HSE06 run on cubic Sc2O3, Li substitutional on Sc, on the 8a site with 6 O neighbours at a mean 2.12 Å (remark: a further charge may be stable) finished: lowest stable defect charge state = -2 e
HSE06 run on inverse spinel Zn2SnO4 (P4122), Pd substitutional on Sn finished: lowest stable defect charge state = -1 e
DD-RSH-CAM run on zircon-type ZrSiO4, Ag substitutional on Si (remark: a further charge may be stable) finished: lowest stable defect charge state = -3 e
DD-RSH-CAM run on Ga3AlP4 (P-43m), Li on Ga's site, an ordered alloy (remark: a further charge may be stable) finished: lowest stable defect charge state = -2 e
r2SCAN+rVV10 with HSE06 band edges run on wurtzite CdSe (P63mc), Re on Cd's site finished: lowest stable defect charge state = 0.00 e
r2SCAN+rVV10 with HSE06 band edges run on 1T-HfS2 (P-3m1), B on S's site (remark: a charge may not be stable; a further charge may be stable) finished: lowest stable defect charge state = -3 e
HSE06 run on 2H-MoS2 (P63/mmc), Br substitutional on S (remark: this method missed its lab check) finished: lowest stable defect charge state = 0.00 e
DD-RSH-CAM run on ordered Ga0.125Al0.875N (Cm), Ca substitutional on Al, an ordered alloy, on the 2a site with 4 N neighbours at a mean 1.90 Å (remark: a lower state may be missing; a further charge may be stable; this method missed its lab check) finished: lowest stable defect charge state = -1 e
r2SCAN with HSE06 band edges run on alpha-AlF3 (R-3c), interstitial Au (remark: a lower state may be missing; the guest may have taken a host atom's site) finished: lowest stable defect charge state = -1 e
r2SCAN with HSE06 band edges run on wurtzite BeO (P63mc), interstitial Ag (remark: a lower state may be missing; the guest may have taken a host atom's site; the carriers may be the host's own; a further charge may be stable) finished: lowest stable defect charge state = -1 e
r2SCAN+rVV10 with HSE06 band edges run on Mg3CdTe4 (P-43m), B on Te's site, an ordered alloy (remark: a further charge may be stable) finished: lowest stable defect charge state = -2 e
DD-RSH-CAM run on Ge4SeS3 (P-1), Bi on S's site, an ordered alloy, on the 2i site with 3 Ge neighbours at a mean 2.43 Å (remark: a further charge may be stable; this method missed its lab check) finished: lowest stable defect charge state = -1 e
r2SCAN+rVV10 with HSE06 band edges run on α-Bi2Se3, N interstitial defect (remark: a lower state may be missing; a further charge may be stable; this method missed its lab check) finished: lowest stable defect charge state = -1 e
HSE06 run on Pb2ZrTiO6 (R3m), Fe on Ti's site (remark: the carriers may be the host's own; a charge may not be stable; a further charge may be stable; this method missed its lab check) finished: lowest stable defect charge state = -4 e
HSE06 run on HfO2 (P42/nmc), C interstitial defect (remark: a lower state may be missing; this method missed its lab check) finished: lowest stable defect charge state = -2 e